Calculated properties

pyrite-type SiN₂, (001) facet, 6.7 Å thick layer by HSE06 => fraction of incident light absorbed by the unsupported film at 589 nm 0.000 %, fraction of incident light absorbed by the unsupported film at 193 nm 3.411 %
NbO₂I (Pnma), free-standing 2D crystal, N = 2 layers by HSE06+D3(BJ) => fraction of incident light absorbed by the unsupported film at 589 nm 2.803 %, fraction of incident light absorbed by the unsupported film at 193 nm 26.95 %
WReS₂Se₂ (Cm), free-standing 2D crystal, layer count 1 by MS-B86bl => fraction of incident light absorbed by the unsupported film at 589 nm 4.696 %, fraction of incident light absorbed by the unsupported film at 193 nm 15.26 %